Calculated properties

Rh(111) (clean surface), ordered monolayer of the thiol C10H5F17S (R-SH → RS* + ½ H2, R = 1H,1H,2H,2H-perfluorodecyl), surface density 3.22 molecules per nm², 2 in each cell by BEEF-vdW on rev-vdW-DF2 geometries (remark: not checked against measurements) -> monolayer formation energy per molecule from the uncoated substrate and the vapor (negative values favorable) -2.43 eV, work function of the bare surface 5.36 eV
HfF4 (100) surface, ligand transfer F* + CCl4 → Cl* + CFCl3, which hands Cl to a top Hf atom (originally bonded to 6 F), cell area 1.52 nm² by transition-state theory on RPBE//r²SCAN+rVV10 (remark: r2SCAN+rVV10 missed its lab check on barriers) -> common logarithm of the reaction frequency per free site in s⁻¹ at 150 °C, gas supplied at 1 Torr -14.8, common logarithm of the reaction frequency per free site in s⁻¹ at 250 °C, gas supplied at 1 Torr -11.7, common logarithm of the reaction frequency per free site in s⁻¹ at 350 °C, gas supplied at 1 Torr -9.6
HfO2 in Pca21, Mg on Hf's site next to interstitial H, charge 0, spin 1/2, about C1 symmetry, nucleus: O with 3 Hf at 2.02 to 2.21 Å, 2.6 Å from the atom with the most spin by DD-PBE0 on HSE06 geometries (remark: this charge is never the stable one; the electron may be partly the host's own) -> isotropic hyperfine interaction with the oxygen-17 nucleus -12.1 MHz, anisotropic ¹⁷O hyperfine coupling constant b (A∥ = a + 2b) -12.3 MHz, e²qQ/h for ¹⁷O 1.90 MHz, N↑ − N↓ in the atom's Voronoi cell 0.070 electrons
In-Ga-Zn oxide (amorphous, 3:1:2 metal atomic ratio), H atom (neighbours Ga at 1.65 Å (which has 4 O), In at 2.38 Å (3 O); nearest O at 2.71 and 2.73 Å) at an O vacancy holding one H (charge 0; as H on metal; the missing O was bonded to 2 In and 1 Ga; nearest metals Ga at 1.8 Å, In at 2.4 Å, In at 2.5 Å, Ga at 3.1 Å and Zn at 3.2 Å) by LAK on r²SCAN geometries (remark: not checked against measurements; a learned potential made the glass; it may ionize in a larger cell; this form is never the stable one in HSE06) -> ¹H a_iso 98 MHz, ¹H A-tensor principal value (smallest by absolute value) 92.0 MHz, principal value of A(¹H) with the second-largest magnitude 94.0 MHz, ¹H A-tensor principal value (largest by absolute value) 107 MHz